aqueous-phase hydrolysis of the Ta-O linkage by H3O⁺ in the TaO(OH)2-OTaO(OH)2 cluster representing Ta2O5, 1 further explicit water, etchant at 1 mol/L, hydrolysis / r2SCAN-D4/SMD//B3LYP-D4 (remark: this method missed its lab check; includes the metal's uptake of water; the metal may hold too few waters; with so few waters the separated reactants lie too high, so the etchant seems too reactive; forms with a further bridge, which can be much lower, were left out) / complexation free energy at 25 °C (reactant complex minus separated reactants) -48.9 kJ/mol / relative Gibbs energy of the post-reaction complex (25 °C, separated reactants as zero) 4.3 kJ/mol
aqueous oxidation of the Si-Si bond of Si(OSiH3)(SiH3)2-SiH3 (a cluster model of silicon under its native oxide) by H2O2, 3 further explicit waters, etchant at 1 mol/L, multistep oxidation / ωB97M-V/C-PCM//B3LYP-D4 (remark: this method missed its lab check) / complexation free energy at 25 °C (reactant complex minus separated reactants) 38.1 kJ/mol / relative Gibbs energy of the intermediate adduct (25 °C, separated reactants taken as zero) 94.7 kJ/mol / second transition-state free energy at 25 °C for silicon–oxygen bond formation with hydrogen transfer and cleavage of the Si–Si and O–O bonds, referenced to infinitely separated reactants 120.8 kJ/mol / relative Gibbs energy of the post-reaction complex (25 °C, separated reactants as zero) -486.5 kJ/mol